A surface Ti atom (bonded to 5 O and H, and to C of the adsorbate; 0.7 Å below the adsorbate-free surface's top heavy atom) beside intact adsorbed AlEt3 on TiO2(101) (anatase, clean surface) (coverage 0.86 × 10¹⁴ cm⁻²) was studied in PBEsol ΔSCF on r²SCAN+rVV10 geometries (remark: its lab check passed, but had no case like this; its calibration, in a metal, may not carry over; at best metastable, as a reacted form is lower; less sure, as electrons probably drifted into a level that the hole pulls down; less sure for a transition metal in a compound), where its core-level Ti 2p3/2 binding energy (from the vacuum level of the adsorbate-free surface, calibrated to one measured line) equals 462.73 eV.